Computed values

titanium nickelide (P4/mmm)
functional: MEAM (force field)
remark: doubtful: the cell and its end members may not have kept one structure
mixing enthalpy (reference states: Ti and Ni, both in space group Fm-3m): -398.9 meV/atom